Calculated properties

At the rVV10 level, a sheet of MnTe2S6 (space group C2/m) (1 layer) (remark: doubtful: the gap is so narrow that the bands may be inverted) shows an electron band mass of 0.65 m_0.
At the PBEsol level, YNaRbCsCl6 (space group F-43m, cubic) shows an electron band mass of 1.38 m_0.
At the r2SCAN level, PbGe2Si5 (space group Fmm2) shows an electron band mass of 0.24 m_0.
According to rVV10, NbTaFeS6 (space group P1, triclinic) (remark: doubtful) has an electron band mass of 1.37 m_0.
At the r2SCAN level, PbCd2Se3 (space group C2/c) (remark: doubtful: the gap is so narrow that the bands may be inverted) shows an electron band mass of 0.22 m_0.
At the vdW-DF3-opt1 level, ZnHfN2 (space group R-3m) (remark: doubtful) shows an electron band mass of 0.49 m_0.
According to r2SCAN, PbThI5Br (space group Cc, monoclinic) (remark: doubtful) has an electron band mass of 0.83 m_0.
According to HSE06+D3, TaNaBr6 (space group C2/m, monoclinic) (remark: doubtful) has an electron band mass of 1.37 m_0.
At the rVV10 level, a sheet of ZnSr2O2I2 (space group I4/mmm, tetragonal) (number of layers: 1) shows an electron band mass of 0.38 m_0.
According to PBEsol, GaAgMg2S4 (space group I-42m, tetragonal) has an electron band mass of 0.21 m_0.
At the PBEsol level, Sn2CaK2S4 (space group C2/m, monoclinic) shows an electron band mass of 0.43 m_0.
At the LDA level, a sheet of ordered GeS0.5Se0.5 (space group Pmc21, orthorhombic) (2 ML) (remark: doubtful) shows an electron band mass of 1.76 m_0.
According to r2SCAN+D3(BJ)-ATM, a sheet of ZrSe2 (space group R-3m, rhombohedral) (2 ML) (remark: doubtful) has an electron band mass of 0.40 m_0.
According to r2SCAN, NbRbCl6 (space group R-3, rhombohedral) (remark: doubtful) has an electron band mass of 2.09 m_0.
At the r2SCAN+D4 level, a sheet of BiSbSe2Te (space group R3m) (2 layers) shows an electron band mass of 0.11 m_0.
At the LDA (VWN) level, a sheet of AcFBrI (space group R3m) (1 layer) shows an electron band mass of 0.52 m_0.
According to rVV10, ordered AuBr0.5I0.5 (space group P42cm, tetragonal) has an electron band mass of 0.49 m_0.
According to r2SCAN, NiSiSe (space group Pca21, orthorhombic) (remark: doubtful: the gap is so narrow that the bands may be inverted) has an electron band mass of 0.73 m_0.
At the r2SCAN level, Zn2GeSe4 (space group I-42d, tetragonal) shows an electron band mass of 0.34 m_0.
At the revTPSS level, Sc2Te3 (space group P21/m) shows an electron band mass of 0.59 m_0.
According to mTASK, AlCd2AgTe4 (space group I-42m, tetragonal) has an electron band mass of 0.17 m_0.
According to rVV10, NbPo2H (space group R3m) has an electron band mass of 0.45 m_0.
At the LDA level, SrMg5S6 (space group C2/m) shows an electron band mass of 0.42 m_0.
At the r2SCAN level, HgZn2S3 (space group Cmc21, orthorhombic) shows an electron band mass of 0.16 m_0.